Simulation summary

compound  space group  case  functional  remark  result
PtAl  P2_13  self-supporting film (orientation (110), thickness 1.72 nm), 30 atomic planes, top and bottom Al-terminated, each 0.65 Å from the next Al/Pt plane as cut, 300 K, [001] transport direction, from projections on atom-centered spheres  DFT (r2SCAN)  -  share of the ballistic conductance (layer 19 from the top, Al) 0.5 %; share of the ballistic conductance (layer 20 from the top, Al/Pt) 3.7 %; share of the ballistic conductance (layer 21 from the top, Pt) 3.6 %; share of the ballistic conductance (layer 22 from the top, Pt) 3.9 %; share of the ballistic conductance (layer 23 from the top, Al/Pt) 4.4 %; share of the ballistic conductance (layer 24 from the top, Al) 0.6 %
Al  Fm-3m  self-supporting film (orientation (111), thickness 0.69 nm), 3 atomic planes, ordered array of 7.3 N adatoms per nm² on the upper surface, at 300 K, current flow in the [10-1] direction, resolved by projecting onto atom-centered spheres  DFT (r2SCAN)  -  share of the ballistic conductance (on the adsorbed N) 12.4 %; share of the ballistic conductance (layer 1 from the top) 15.4 %; share of the ballistic conductance (layer 2 from the top) 33.3 %; share of the ballistic conductance (layer 3 from the top) 38.8 %
Ta  Im-3m  freestanding 1.73-nm-diameter nanowire oriented along the [111] direction, 37 atoms per unit cell, T = 300 K, transport along the wire axis, projected onto atomic spheres  DFT (r2SCAN)  magnetic here, unlike the bulk, perhaps spuriously; functionals differ widely on its moments; its moments gain little, and may vanish with more k-points; the k-mesh may miscount a channel  share of the ballistic conductance (on the undercoordinated atoms) 51.0 %
Cu  Fm-3m  self-supporting film (orientation (110), thickness 2.28 nm), 18-layer slab at 300 K, current in the [1-10] direction, from site projections within atomic spheres  DFT (r2SCAN)  -  share of the ballistic conductance (layer 1 from the top) 5.3 %; share of the ballistic conductance (layer 2 from the top) 5.6 %; share of the ballistic conductance (layer 3 from the top) 5.6 %; share of the ballistic conductance (layer 4 from the top) 5.4 %; share of the ballistic conductance (layer 5 from the top) 5.8 %; share of the ballistic conductance (layer 6 from the top) 5.5 %
Ag  Fm-3m  free-standing 4.03 nm thick (111) film, 17 atomic layers, 300 K, current along [10-1], by projection on atomic spheres  DFT (r2SCAN)  -  share of the ballistic conductance (layer 1 from the top) 5.8 %; share of the ballistic conductance (layer 2 from the top) 5.8 %; share of the ballistic conductance (layer 3 from the top) 5.9 %; share of the ballistic conductance (layer 4 from the top) 5.9 %; share of the ballistic conductance (layer 5 from the top) 5.9 %; share of the ballistic conductance (layer 6 from the top) 5.9 %
NiSi  Pnma  self-supporting film (orientation (010), thickness 0.67 nm), 4 atomic planes, ordered array of 3.5 F adatoms per nm² on the upper surface, at 300 K, current flow in the [100] direction, resolved by projecting onto atom-centered spheres  DFT (r2SCAN)  -  share of the ballistic conductance (on the adsorbed F) 0.6 %; share of the ballistic conductance (layer 1 from the top, Ni/Si) 24.0 %; share of the ballistic conductance (layer 2 from the top, Ni/Si) 21.8 %; share of the ballistic conductance (layer 3 from the top, Ni/Si) 23.2 %; share of the ballistic conductance (layer 4 from the top, Ni/Si) 30.4 %
Al3Sc  Pm-3m  free-standing 1.89 nm thick (111) film, 8 atomic layers, with 3.5 O atoms/nm² adsorbed in an ordered layer on the top face, 300 K, current along [10-1], by projection on atomic spheres  DFT (r2SCAN)  -  share of the ballistic conductance (layer 6 from the top, Al/Sc) 11.0 %; share of the ballistic conductance (layer 7 from the top, Al/Sc) 14.7 %; share of the ballistic conductance (layer 8 from the top, Al/Sc) 16.1 %
IrAl  Pm-3m  free-standing 0.81 nm diameter [111] nanowire, 20 atoms per repeat, as Al10Ir10, 300 K, current along the wire, by projection on atomic spheres  DFT (r2SCAN)  very sensitive to the Fermi level  share of the ballistic conductance (on the undercoordinated atoms) 82.0 %
IrSi  Pnma  self-supporting film (orientation (001), thickness 0.63 nm), conduction along [010] at 300 K, partitioned by atomic-sphere projection weights, slab of 8 atomic layers cleaved to leave Si 0.89 Å above the underlying Ir plane on each face  DFT (r2SCAN)  -  share of the ballistic conductance (layer 1 from the top, Si) 6.2 %; share of the ballistic conductance (layer 2 from the top, Ir) 18.8 %; share of the ballistic conductance (layer 3 from the top, Ir) 21.5 %; share of the ballistic conductance (layer 4 from the top, Si) 3.4 %
RuAl  Pm-3m  self-supporting film (orientation (100), thickness 1.04 nm), 7 atomic layers thick, Al-terminated top and bottom, top side covered with 5.6 ordered N adatoms per nm², current in the [010] direction at 300 K, site-projected within atomic spheres  DFT (r2SCAN)  -  share of the ballistic conductance (layer 6 from the top, Ru) 25.2 %; share of the ballistic conductance (layer 7 from the top, Al) 1.9 %
CoSi2  Fm-3m  self-supporting film (orientation (111), thickness 1.23 nm), 12 atomic planes, both surfaces ending in Si 0.77 Å above the adjacent Co plane as cut, ordered H overlayer adsorbed on the upper surface at 8.2 atoms nm⁻², current in the [10-1] direction at 300 K, from atomic-sphere projections  DFT (r2SCAN)  -  share of the ballistic conductance (on the adsorbed H) 0.3 %; share of the ballistic conductance (layer 1 from the top, Si) 2.5 %; share of the ballistic conductance (layer 2 from the top, Co) 13.0 %; share of the ballistic conductance (layer 3 from the top, Si) 1.7 %; share of the ballistic conductance (layer 4 from the top, Si) 1.6 %; share of the ballistic conductance (layer 5 from the top, Co) 15.9 %
Rh  Fm-3m  freestanding 0.98-nm-diameter nanowire oriented along the [100] direction, 21 atoms per unit cell, T = 300 K, transport along the wire axis, projected onto atomic spheres  DFT (r2SCAN)  magnetic here, unlike the bulk, perhaps spuriously; functionals differ widely on its moments  share of the ballistic conductance (on the undercoordinated atoms) 82.0 %
MoP  P-6m2  self-supporting film (orientation (0001), thickness 0.8 nm), 5 atomic layers thick, Mo-terminated top and bottom, top side covered with 5.5 ordered N adatoms per nm², current in the [11-20] direction at 300 K, site-projected within atomic spheres  DFT (r2SCAN)  -  share of the ballistic conductance (on the adsorbed N) 1.2 %; share of the ballistic conductance (layer 1 from the top, Mo) 27.5 %; share of the ballistic conductance (layer 2 from the top, P) 1.1 %; share of the ballistic conductance (layer 3 from the top, Mo) 35.9 %; share of the ballistic conductance (layer 4 from the top, P) 1.1 %; share of the ballistic conductance (layer 5 from the top, Mo) 33.2 %
NiSi2  Fm-3m  free-standing 2.87 nm thick (100) film, 21 atomic layers, both faces Si-terminated, 300 K, current along [011], by projection on atomic spheres  DFT (r2SCAN)  -  share of the ballistic conductance (layer 7 from the top, Si) 2.7 %; share of the ballistic conductance (layer 8 from the top, Ni) 5.2 %; share of the ballistic conductance (layer 9 from the top, Si) 3.1 %; share of the ballistic conductance (layer 10 from the top, Ni) 6.0 %; share of the ballistic conductance (layer 11 from the top, Si) 3.2 %
CoSi  P2_13  self-supporting film (orientation (111), thickness 0.76 nm), 12 atomic planes, asymmetric terminations, upper face ending in Co and truncated 0.71 Å above the next Si plane, 300 K, conduction in the [10-1] direction, site-projected within atomic spheres  DFT (r2SCAN)  magnetic here, unlike the bulk, perhaps spuriously; functionals differ widely on its moments  share of the ballistic conductance (layer 1 from the top, Co) 13.2 %; share of the ballistic conductance (layer 2 from the top, Si) 3.0 %; share of the ballistic conductance (layer 3 from the top, Co) 39.5 %; share of the ballistic conductance (layer 4 from the top, Si) 0.6 %; share of the ballistic conductance (layer 5 from the top, Co) 4.8 %; share of the ballistic conductance (layer 6 from the top, Si) 1.7 %
Ru  P6_3/mmc  self-supporting film (orientation (0001), thickness 0.64 nm), 3-layer slab at 300 K, current in the [11-20] direction, from site projections within atomic spheres  DFT (r2SCAN)  -  share of the ballistic conductance (layer 1 from the top) 38.1 %; share of the ballistic conductance (layer 2 from the top) 23.9 %
NiAl  Pm-3m  self-supporting film (orientation (100), thickness 1.29 nm), 9 atomic layers thick, Al-terminated top and bottom, top side covered with 6.1 ordered N adatoms per nm², current in the [010] direction at 300 K, site-projected within atomic spheres  DFT (r2SCAN)  -  share of the ballistic conductance (layer 6 from the top, Ni) 19.7 %; share of the ballistic conductance (layer 7 from the top, Al) 1.9 %; share of the ballistic conductance (layer 8 from the top, Ni) 20.5 %; share of the ballistic conductance (layer 9 from the top, Al) 3.5 %
Ir  Fm-3m  self-supporting film (orientation (111), thickness 4 nm), 18-layer slab at 300 K, current in the [10-1] direction, from site projections within atomic spheres  DFT (r2SCAN)  a lower magnetic state may have been missed  share of the ballistic conductance (layer 7 from the top) 5.3 %; share of the ballistic conductance (layer 8 from the top) 5.2 %; share of the ballistic conductance (layer 9 from the top) 5.5 %
TiSi2  Fddd  self-supporting film (orientation (001), thickness 1.7 nm), lattice parameters a < b < c, film of 8 atomic layers with ordered oxygen adsorption on the top side (5.1 atoms nm⁻²), conduction along [1-10] at 300 K, resolved by projection onto atom-centered spheres  DFT (r2SCAN)  -  share of the ballistic conductance (on the adsorbed O) 0.8 %; share of the ballistic conductance (layer 1 from the top, Ti/Si) 17.5 %; share of the ballistic conductance (layer 2 from the top, Ti/Si) 11.7 %; share of the ballistic conductance (layer 3 from the top, Ti/Si) 11.3 %; share of the ballistic conductance (layer 4 from the top, Ti/Si) 10.2 %; share of the ballistic conductance (layer 5 from the top, Ti/Si) 10.3 %
Co  Fm-3m  self-supporting film (orientation (111), thickness 1.2 nm), 6-layer slab at 300 K, current in the [10-1] direction, from site projections within atomic spheres  DFT-PBEsol  -  share of the ballistic conductance (layer 1 from the top) 17.0 %; share of the ballistic conductance (layer 2 from the top) 14.9 %; share of the ballistic conductance (layer 3 from the top) 18.1 %